DFT results

DD-PBE0 on HSE06 geometries gives a Mg dopant on an Al site next to a La dopant on an Al site (MgAl–LaAl) in α-Al2O3 (No. 167) (charge 0, spin 1/2, about C1 symmetry, nucleus: Al with 6 O at 1.85 to 1.97 Å, 1.86 Å from the atom with the most spin) an aluminum-27 nuclear quadrupole coupling eQV_zz/h of 2.20 MHz and an integrated spin magnetization in the atom's Voronoi volume of -0.005 electrons.
PBEsol on HSE06 geometries gives a Zr dopant on an Al site next to a Si dopant on an Al site (ZrAl–SiAl) in AlN (charge 0, spin 1, about C1 symmetry, nucleus: Al with 4 N at 1.84 to 1.90 Å, 3.22 Å from the atom with the most spin) an aluminum-27 nuclear quadrupole coupling eQV_zz/h of -2.77 MHz and an integrated spin magnetization in the atom's Voronoi volume of 0.018 electrons.